Simulation summary

KSnSb (space group P6$_3$mc), neutral Sb interstitial, 24-atom cell by DFT-r2SCAN (remark: doubtful: the moment doesn't fit the electron count, so bands are partly filled on this k-mesh) → net spin magnetic moment per cell 0.544 μ_B, maximum site-projected spin moment 0.105 μ_B